{"formula": "Ir6MnRe", "sg": "P4/mmm", "xc": "DFT-r2SCAN", "G [GPa]": 212, "Young's modulus E [GPa]": 522}
{"formula": "F6Mn2Sr", "sg": "Pbcn", "xc": "r2SCAN+U", "G [GPa]": 29, "Young's modulus E [GPa]": 76}
{"formula": "Fe2NSn2Sr2", "sg": "C2/m", "xc": "DFT-r2SCAN", "G [GPa]": 34, "Young's modulus E [GPa]": 85}
{"formula": "N2SbTh2", "sg": "I4/mmm", "xc": "DFT-r2SCAN", "G [GPa]": 38, "Young's modulus E [GPa]": 97}
{"formula": "Dy4NiTl", "sg": "F-43m", "xc": "DFT-r2SCAN", "G [GPa]": 26, "Young's modulus E [GPa]": 69}
{"formula": "AlTc2Ti3", "sg": "P4/mmm", "xc": "DFT-r2SCAN", "G [GPa]": 78, "Young's modulus E [GPa]": 203}
{"formula": "Na4Ni5O10", "sg": "P-1", "xc": "r2SCAN+U", "G [GPa]": 70, "Young's modulus E [GPa]": 175}
{"formula": "In4Ge3O12", "sg": "P-1", "xc": "r2SCAN+rVV10", "G [GPa]": 64, "Young's modulus E [GPa]": 171}
{"formula": "Al3Fe3Mn2", "sg": "Immm", "xc": "DFT-r2SCAN", "G [GPa]": 45, "Young's modulus E [GPa]": 119}
{"formula": "Ga2O5Ti", "sg": "Cmcm", "xc": "DFT-r2SCAN", "G [GPa]": 72, "Young's modulus E [GPa]": 193}
{"formula": "SrAgP", "sg": "P63/mmc", "xc": "r2SCAN+rVV10", "G [GPa]": 42, "Young's modulus E [GPa]": 103}
{"formula": "CaB2C6", "sg": "Fmm2", "xc": "r2SCAN+rVV10", "G [GPa]": 89, "Young's modulus E [GPa]": 221}
{"formula": "Ti3CS", "sg": "P63mc", "xc": "DFT-r2SCAN", "G [GPa]": 81, "Young's modulus E [GPa]": 208}
{"formula": "Ag3PTe4", "sg": "Pmn2_1", "xc": "r2SCAN+rVV10", "G [GPa]": 12, "Young's modulus E [GPa]": 33}
{"formula": "As2BaCr2", "sg": "I4/mmm", "xc": "DFT-r2SCAN", "G [GPa]": 30, "Young's modulus E [GPa]": 76}
{"formula": "Co3F4O2", "sg": "P2_1/c", "xc": "r2SCAN+U", "G [GPa]": 53, "Young's modulus E [GPa]": 142}
{"formula": "B4Ba5O14Te", "sg": "P4/mnc", "xc": "DFT-r2SCAN", "G [GPa]": 34, "Young's modulus E [GPa]": 89}
{"formula": "Ti3NbIn2N2", "sg": "P3m1", "xc": "DFT-PBEsol", "G [GPa]": 91, "Young's modulus E [GPa]": 229}
{"formula": "Na2MgGeO4", "sg": "I-4", "xc": "DFT-r2SCAN", "G [GPa]": 28.1, "Young's modulus E [GPa]": 73.9}
{"formula": "CdSSeZn", "sg": "R3m", "xc": "r2SCAN+rVV10", "G [GPa]": 21, "Young's modulus E [GPa]": 58}
{"formula": "Cd5SSe4", "sg": "P3m1", "xc": "r2SCAN+rVV10", "G [GPa]": 14, "Young's modulus E [GPa]": 39}
{"formula": "N3NaSi2", "sg": "Cmc2_1", "xc": "DFT-r2SCAN", "G [GPa]": 125, "Young's modulus E [GPa]": 311}
{"formula": "TiCoRuAl", "sg": "F-43m", "xc": "DFT-r2SCAN", "G [GPa]": 136, "Young's modulus E [GPa]": 336}
{"formula": "hillite Ca2Zn(PO4)2·2H2O", "xc": "r2SCAN+rVV10", "G [GPa]": 51, "Young's modulus E [GPa]": 130}
{"formula": "InNaSe2", "sg": "R-3m", "xc": "DFT-r2SCAN", "G [GPa]": 27, "Young's modulus E [GPa]": 67}
{"formula": "Ca3FeO6", "sg": "R-3", "xc": "DFT-r2SCAN", "G [GPa]": 39, "Young's modulus E [GPa]": 105}
{"formula": "sodium sulphate (Na2SO4)", "sg": "Cmcm", "experimental value": "Na2SO4 (thenardite, Fddd): shear modulus = 22.3 GPa (single crystal, 298 K, isotropic average)", "xc": "DFT-r2SCAN", "G [GPa]": 27, "Young's modulus E [GPa]": 69}
{"formula": "AsScTi", "sg": "P4/nmm", "xc": "DFT-r2SCAN", "G [GPa]": 69, "Young's modulus E [GPa]": 171}
{"formula": "Co2Al5", "sg": "P63/mmc", "xc": "DFT-r2SCAN", "G [GPa]": 95, "Young's modulus E [GPa]": 231}
{"formula": "B6Ta2V3", "sg": "Cmmm", "xc": "DFT-r2SCAN", "G [GPa]": 231, "Young's modulus E [GPa]": 548}
{"formula": "BaBi2Mo2O16W2", "sg": "C2/c", "case": "without spin polarization", "xc": "r2SCAN+rVV10", "G [GPa]": 29.8, "Young's modulus E [GPa]": 75.5}
{"formula": "Ge3Se4", "sg": "P2_12_12_1", "xc": "r2SCAN+rVV10", "G [GPa]": 12, "Young's modulus E [GPa]": 32}